First-principles data

GaAs (gallium arsenide) in #216, C on Ga's site at the Ga core of the perfect 60° dislocation, Burgers vector 1/2⟨110⟩, line along ⟨110⟩, glide plane (111), core structure: glide set, with a 5/7 ring and a single period, one defect per 16.0 Å of line
functional: r2SCAN meta-GGA
distance from C to its nearest atom (in the bulk, charge +1): 2.11 Å
Löwdin charge of C (in the bulk, charge +1): -0.46 e

SiC (silicon carbide) in #186, C on Si's site at the Si core of the basal 30° Shockley partial, 4H polytype, Burgers vector 1/3⟨1-100⟩, line along ⟨11-20⟩, glide plane (0001), core structure: glide set, with its core atoms paired along the line, one defect per 12.3 Å of line
functional: r2SCAN meta-GGA
distance from C to its nearest atom (at the core, charge 0): 1.61 Å
Löwdin charge of C (at the core, charge 0): -0.14 e
distance of its best site from the core's centre (charge 0): 0.5 Å
excess Voronoi volume of its best site in the clean core (charge 0): 11.6 %